Calculated properties

r2SCAN+SOC gives hole transport in CaSn(PO4)2 (C2/m) an absolute Seebeck coefficient S(T = 300 K) at doping level N = 1e+18 cm⁻³ of 684 μV K⁻¹, an absolute Seebeck coefficient S(T = 300 K) at doping level N = 1e+19 cm⁻³ of 486 μV K⁻¹, an absolute Seebeck coefficient S(T = 300 K) at doping level N = 1e+20 cm⁻³ of 290 μV K⁻¹ and an absolute Seebeck coefficient S(T = 300 K) at doping level N = 1e+21 cm⁻³ of 108 μV K⁻¹.